DFT results

When a Br_O center in zircon lutetium orthovanadate (1 in every 24 substituted) is calculated with r2SCAN+D3(BJ), the substitution energy is 4.5 eV.
We ran HSE06 on Sb substituting for P (site 2 of 5) in a sheet of AsP5 (1 in 25) (remark: doubtful) and found that its ionization energy is 5.4 eV.